With GFN1-xTB (tight binding), we obtain for In₃BN₄ [Pm] a lowest optical phonon at the zone centre (negative if imaginary) of -463.5 cm⁻¹.
With PET-OMAD-S (machine-learned potential), we obtain for La₂CdPb intermetallic [Amm2] a lowest optical phonon at the zone centre (negative if imaginary) of 46.25 cm⁻¹.
With Stillinger-Weber (force field), we obtain for Cd₄S₃Se [Pmm2] (biaxially strained by -0.8% in the (001) plane) a lowest optical phonon at the zone centre (negative if imaginary) of 86.28 cm⁻¹.
With RPBE, we obtain for CuAu-ordered Ga₂PAs [P4̄m2] a lowest optical phonon at the zone centre (negative if imaginary) of 84.27 cm⁻¹.
With GGA-PBE, we obtain for InAs (indium arsenide) [P6₃mc] (cell parameters taken from InSb) a lowest optical phonon at the zone centre (negative if imaginary) of 46.85 cm⁻¹.
With GGA-PBEsol, we obtain for a two-dimensional (2D) nanosheet of InGaSe₂ (indium gallium selenide) (biaxial in-plane strain ε = +2%) a lowest optical phonon at the zone centre (negative if imaginary) of 44.28 cm⁻¹.
Calculations on Al4PAs2Sb [Pmm2] (on the lattice of Ga4PAs2Sb) with GGA-PBEsol yield a lowest optical phonon at the zone centre (negative if imaginary) of 60.19 cm⁻¹.
With MACE-MPA-0 (machine-learned potential), we obtain for NaAuC₂N₂ [R3̄] a lowest optical phonon at the zone centre (negative if imaginary) of 38.54 cm⁻¹.
Calculations on K₂MnCoF₆ (potassium manganese cobalt fluoride) [P4/mmm] with GGA-PBEsol (remark: not the ground state) yield a lowest optical phonon at the zone centre (negative if imaginary) of 79.14 cm⁻¹.
With CHGNet 0.3.0 (machine-learned potential), we obtain for BaSrTi₂O₆ (barium strontium titanium oxide) [Fm3̄m] (-1.5% uniaxial strain parallel to [111]) a lowest optical phonon at the zone centre (negative if imaginary) of -159.6 cm⁻¹.
With Tersoff (force field), we obtain for GeSi₃ [P2₁/m] (under 3 GPa) a lowest optical phonon at the zone centre (negative if imaginary) of 127.2 cm⁻¹.
With GGA-PBEsol, we obtain for ScIn₃N₄ (scandium indium nitride) [Pm3̄m] (-4.5% equibiaxial strain in (001), other strain components zero) a lowest optical phonon at the zone centre (negative if imaginary) of 109.5 cm⁻¹.
With EAM (force field), we obtain for L10 NiFe a lowest optical phonon at the zone centre (negative if imaginary) of 199.9 cm⁻¹.
With r²SCAN, we obtain for CdZnSSe [P3m1] (under 6 GPa) a lowest optical phonon at the zone centre (negative if imaginary) of 33.13 cm⁻¹.
With GGA-PBE, we obtain for GaAl5N6 [P31m] (-2% biaxial strain in the (11-20) plane) a lowest optical phonon at the zone centre (negative if imaginary) of 201.3 cm⁻¹, a mean electronic relative permittivity of 4.679 and a long-wavelength refractive index (mean over directions) of 2.163.
With PET-OMat-S (machine-learned potential), we obtain for TaNbC₂ (tantalum niobium carbide) [Pmm2] a lowest optical phonon at the zone centre (negative if imaginary) of 91.32 cm⁻¹.
With MACE-MPA-0 (machine-learned potential), we obtain for Mn₃AgZn₂ intermetallic [Cmmm] a lowest optical phonon at the zone centre (negative if imaginary) of 99.74 cm⁻¹.
With GGA-PBEsol, we obtain for In2AlP2Sb [Imm2] (on the lattice of In2AlAs2Sb) a lowest optical phonon at the zone centre (negative if imaginary) of 52.75 cm⁻¹.
With SevenNet-0 (machine-learned potential), we obtain for CoCu intermetallic [Cmmm] a lowest optical phonon at the zone centre (negative if imaginary) of -73.22 cm⁻¹.
Calculations on a sheet of WMoS4 with rev-vdW-DF2 yield a lowest optical phonon at the zone centre (negative if imaginary) of 145.0 cm⁻¹.
With GGA-PBE, we obtain for AlBN2 [Cm] (+0.5% biaxial strain in the (001) plane) a lowest optical phonon at the zone centre (negative if imaginary) of 117.8 cm⁻¹, a mean electronic relative permittivity of 5.129 and a long-wavelength refractive index (mean over directions) of 2.265.
Calculations on AlTaO₄ (aluminum tantalum oxide) [Cmmm] with PET-OMAD-S (machine-learned potential) yield a lowest optical phonon at the zone centre (negative if imaginary) of 117.9 cm⁻¹.
Calculations on zinc-blende GaAs [F-43m] (+6.75% shear strain between [110] and [001]) with GGA-PBE yield a lowest optical phonon at the zone centre (negative if imaginary) of 240.8 cm⁻¹.
Calculations on InAlN₂ (indium aluminum nitride) [P3m1] (biaxially strained by +1% in the (0001) plane) with GGA-PBE yield a lowest optical phonon at the zone centre (negative if imaginary) of 146.5 cm⁻¹.
Calculations on B₄AlNP₄ [R3m] with PET-OMat-S (machine-learned potential) yield a lowest optical phonon at the zone centre (negative if imaginary) of 126.2 cm⁻¹.
Calculations on PdNiSi₄ (palladium nickel silicide) [R3̄m] with PET-OMat-S (machine-learned potential) (remark: doubtful: it relaxed to a cell whose proportions differ from the given one's by over 8%) yield a lowest optical phonon at the zone centre (negative if imaginary) of 60.16 cm⁻¹.
Calculations on Ni₃PdIn₂ intermetallic [I4mm] with SevenNet-0 (machine-learned potential) yield a lowest optical phonon at the zone centre (negative if imaginary) of 58.40 cm⁻¹.
With PBE+D3(BJ), we obtain for HfSeTe [P2/m] (under uniaxial strain of +2.4% in the [100] direction, other dimensions fixed) a lowest optical phonon at the zone centre (negative if imaginary) of -49.22 cm⁻¹.
With r²SCAN, we obtain for MoAl₂ intermetallic [P4/mmm] a lowest optical phonon at the zone centre (negative if imaginary) of 161.9 cm⁻¹.
Calculations on GaAl₂B₂As₅ [Imm2] (-1% uniaxial strain parallel to [100]) with MACE-MPA-0+D3(BJ) (machine-learned potential) yield a lowest optical phonon at the zone centre (negative if imaginary) of 63.42 cm⁻¹.
With PET-OMAD-S (machine-learned potential), we obtain for hexagonal-diamond Ge [P63/mmc] a lowest optical phonon at the zone centre (negative if imaginary) of 59.30 cm⁻¹.
With GGA-PBEsol, we obtain for Zr₂C (zirconium carbide) [R3̄m] a lowest optical phonon at the zone centre (negative if imaginary) of 188.4 cm⁻¹.